{"compound": "LaYV2O8", "space_group": "I-4m2", "system": "at 300 K", "method": "DFT-r2SCAN", "lattice thermal conductivity [W/(m K)]": 5.5, "isotopically pure lattice thermal conductivity [W/(m K)]": 5.5, "lattice thermal conductivity in 100 nm grains [W/(m K)]": 4.1, "lattice thermal diffusivity [mm²/s]": 2.5, "isochoric heat capacity [MJ/(m³ K)]": 2.18, "heat capacity weighted anharmonic linewidth percent of frequency": 2.8}
{"compound": "tetragonal Mg6ZnCoO8", "space_group": "P4/mmm", "system": "300 K", "method": "r2SCAN+U", "lattice thermal conductivity [W/(m K)]": 25, "isotopically pure lattice thermal conductivity [W/(m K)]": 26, "lattice thermal conductivity in 100 nm grains [W/(m K)]": 11, "lattice thermal diffusivity [mm²/s]": 7.4, "isochoric heat capacity [MJ/(m³ K)]": 3.37, "heat capacity weighted anharmonic linewidth percent of frequency": 1.3}
{"compound": "orthorhombic Ag2SnTe3", "space_group": "Cmc21", "system": "300 K", "method": "r2SCAN+rVV10", "lattice thermal conductivity [W/(m K)]": 0.62, "isotopically pure lattice thermal conductivity [W/(m K)]": 0.62, "lattice thermal conductivity in 100 nm grains [W/(m K)]": 0.48, "lattice thermal diffusivity [mm²/s]": 0.50, "isochoric heat capacity [MJ/(m³ K)]": 1.23, "heat capacity weighted anharmonic linewidth percent of frequency": 6.8}
{"compound": "orthorhombic Li4TiO4", "space_group": "Cmcm", "system": "600 K", "method": "DFT-r2SCAN", "lattice thermal conductivity [W/(m K)]": 4.9, "isotopically pure lattice thermal conductivity [W/(m K)]": 5.0, "lattice thermal conductivity in 100 nm grains [W/(m K)]": 4.1, "lattice thermal diffusivity [mm²/s]": 1.3, "isochoric heat capacity [MJ/(m³ K)]": 3.81, "heat capacity weighted anharmonic linewidth percent of frequency": 5.4}
{"compound": "γ-Cu2V2O7", "system": "300 K", "method": "DFT-r2SCAN", "lattice thermal conductivity (a) [W/(m K)]": 3.5, "lattice thermal conductivity (b) [W/(m K)]": 2.3, "lattice thermal conductivity (c) [W/(m K)]": 2.6}
{"compound": "monoclinic Gd2Zr2O7", "space_group": "C2/m", "system": "600 K", "method": "DFT-r2SCAN", "lattice thermal conductivity (a) [W/(m K)]": 2.9, "lattice thermal conductivity (b) [W/(m K)]": 2.3, "lattice thermal conductivity (c) [W/(m K)]": 2.4}
{"compound": "Zr2Pd2GaBi", "space_group": "I-42d", "system": "at 600 K", "method": "DFT-r2SCAN", "lattice thermal conductivity (a) [W/(m K)]": 3.6, "lattice thermal conductivity (b) [W/(m K)]": 3.6, "lattice thermal conductivity (c) [W/(m K)]": 3.5}
{"compound": "AlTi4N3", "space_group": "P63/mmc", "system": "at 600 K", "method": "DFT-r2SCAN", "remark": "metallic, and in good metals electrons carry most of the heat; by r2SCAN, their part is 16 W/(m K) at 300 K; the lattice part leaves out scattering by electrons, so may be too high", "lattice thermal conductivity (a) [W/(m K)]": 18, "lattice thermal conductivity (b) [W/(m K)]": 18, "lattice thermal conductivity (c) [W/(m K)]": 7.7}
{"compound": "triclinic ZnIn2Te2S2", "space_group": "P1", "system": "600 K", "method": "r2SCAN+rVV10", "lattice thermal conductivity (a) [W/(m K)]": 2.0, "lattice thermal conductivity (b) [W/(m K)]": 2.5, "lattice thermal conductivity (c) [W/(m K)]": 2.9}
{"compound": "monoclinic SrCa5Se6", "space_group": "C2/m", "system": "600 K", "method": "r2SCAN+rVV10", "lattice thermal conductivity [W/(m K)]": 4.4, "isotopically pure lattice thermal conductivity [W/(m K)]": 4.5, "lattice thermal conductivity in 100 nm grains [W/(m K)]": 3.1, "lattice thermal diffusivity [mm²/s]": 2.9, "isochoric heat capacity [MJ/(m³ K)]": 1.54, "heat capacity weighted anharmonic linewidth percent of frequency": 2.2}
{"compound": "SrGeOS2", "space_group": "P212121", "system": "at 300 K", "method": "DFT-r2SCAN", "lattice thermal conductivity [W/(m K)]": 1.4, "isotopically pure lattice thermal conductivity [W/(m K)]": 1.4, "lattice thermal conductivity in 100 nm grains [W/(m K)]": 1.1, "lattice thermal diffusivity [mm²/s]": 0.93, "isochoric heat capacity [MJ/(m³ K)]": 1.52, "heat capacity weighted anharmonic linewidth percent of frequency": 2.8}
{"compound": "trigonal MgSnTeO6", "space_group": "P-31c", "system": "300 K", "method": "DFT-r2SCAN", "lattice thermal conductivity [W/(m K)]": 22, "isotopically pure lattice thermal conductivity [W/(m K)]": 22, "lattice thermal conductivity in 100 nm grains [W/(m K)]": 11, "lattice thermal diffusivity [mm²/s]": 8.0, "isochoric heat capacity [MJ/(m³ K)]": 2.69, "heat capacity weighted anharmonic linewidth percent of frequency": 0.73}
{"compound": "rhombohedral CrGeSe3", "space_group": "R-3", "system": "600 K", "method": "r2SCAN+rVV10", "lattice thermal conductivity [W/(m K)]": 6.5, "isotopically pure lattice thermal conductivity [W/(m K)]": 6.6, "lattice thermal conductivity in 100 nm grains [W/(m K)]": 3.8, "lattice thermal diffusivity [mm²/s]": 3.6, "isochoric heat capacity [MJ/(m³ K)]": 1.81, "heat capacity weighted anharmonic linewidth percent of frequency": 1.8}
{"compound": "r-BS", "space_group": "R-3m", "system": "300 K", "method": "r2SCAN+rVV10", "lattice thermal conductivity [W/(m K)]": 150, "isotopically pure lattice thermal conductivity [W/(m K)]": 170, "lattice thermal conductivity in 100 nm grains [W/(m K)]": 50, "lattice thermal diffusivity [mm²/s]": 80, "isochoric heat capacity [MJ/(m³ K)]": 1.91, "heat capacity weighted anharmonic linewidth percent of frequency": 0.25}
{"compound": "trigonal W3MoSe4S4", "space_group": "P3m1", "system": "300 K", "method": "r2SCAN+rVV10", "lattice thermal conductivity (a) [W/(m K)]": 95, "lattice thermal conductivity (b) [W/(m K)]": 95, "lattice thermal conductivity (c) [W/(m K)]": 1.6}
{"compound": "monoclinic Sb3O4F", "space_group": "P21/c", "system": "600 K", "method": "DFT-r2SCAN", "lattice thermal conductivity (a) [W/(m K)]": 0.94, "lattice thermal conductivity (b) [W/(m K)]": 0.77, "lattice thermal conductivity (c) [W/(m K)]": 0.94}
{"compound": "hexagonal Na2Se2", "space_group": "P63/mmc", "system": "300 K", "method": "r2SCAN+rVV10", "lattice thermal conductivity (a) [W/(m K)]": 1.5, "lattice thermal conductivity (b) [W/(m K)]": 1.5, "lattice thermal conductivity (c) [W/(m K)]": 1.1}
{"compound": "InAl2P3", "space_group": "Cc", "system": "at 300 K", "method": "DFT-r2SCAN", "lattice thermal conductivity [W/(m K)]": 24, "isotopically pure lattice thermal conductivity [W/(m K)]": 24, "lattice thermal conductivity in 100 nm grains [W/(m K)]": 7.2, "lattice thermal diffusivity [mm²/s]": 15, "isochoric heat capacity [MJ/(m³ K)]": 1.59, "heat capacity weighted anharmonic linewidth percent of frequency": 0.48}
{"compound": "triclinic CaCrP2O7", "space_group": "P-1", "system": "300 K", "method": "r2SCAN+U", "lattice thermal conductivity [W/(m K)]": 2.3, "isotopically pure lattice thermal conductivity [W/(m K)]": 2.4, "lattice thermal conductivity in 100 nm grains [W/(m K)]": 2.0, "lattice thermal diffusivity [mm²/s]": 1.0, "isochoric heat capacity [MJ/(m³ K)]": 2.30, "heat capacity weighted anharmonic linewidth percent of frequency": 3.3}
{"compound": "CuAlGeSe4", "space_group": "I-4", "system": "at 600 K", "method": "DFT-r2SCAN", "lattice thermal conductivity [W/(m K)]": 3.2, "isotopically pure lattice thermal conductivity [W/(m K)]": 3.3, "lattice thermal conductivity in 100 nm grains [W/(m K)]": 2.0, "lattice thermal diffusivity [mm²/s]": 1.9, "isochoric heat capacity [MJ/(m³ K)]": 1.74, "heat capacity weighted anharmonic linewidth percent of frequency": 3.7}
{"compound": "rhombohedral CaNiPd3O8", "space_group": "R-3m", "system": "300 K", "method": "r2SCAN+U", "lattice thermal conductivity [W/(m K)]": 19, "isotopically pure lattice thermal conductivity [W/(m K)]": 20, "lattice thermal conductivity in 100 nm grains [W/(m K)]": 10, "lattice thermal diffusivity [mm²/s]": 8.5, "isochoric heat capacity [MJ/(m³ K)]": 2.28, "heat capacity weighted anharmonic linewidth percent of frequency": 0.95}
{"compound": "trigonal YSiBO5", "space_group": "P31", "system": "600 K", "method": "DFT-r2SCAN", "lattice thermal conductivity (a) [W/(m K)]": 2.0, "lattice thermal conductivity (b) [W/(m K)]": 2.0, "lattice thermal conductivity (c) [W/(m K)]": 3.2}
{"compound": "triclinic NbSe2Cl2", "space_group": "P-1", "system": "600 K", "method": "r2SCAN+rVV10", "lattice thermal conductivity (a) [W/(m K)]": 2.4, "lattice thermal conductivity (b) [W/(m K)]": 3.4, "lattice thermal conductivity (c) [W/(m K)]": 0.97}
{"compound": "Mn3PtO8", "space_group": "R-3m", "system": "at 600 K", "method": "r2SCAN+U+rVV10", "lattice thermal conductivity [W/(m K)]": 25, "isotopically pure lattice thermal conductivity [W/(m K)]": 25, "lattice thermal conductivity in 100 nm grains [W/(m K)]": 15, "lattice thermal diffusivity [mm²/s]": 7.2, "isochoric heat capacity [MJ/(m³ K)]": 3.46, "heat capacity weighted anharmonic linewidth percent of frequency": 0.84}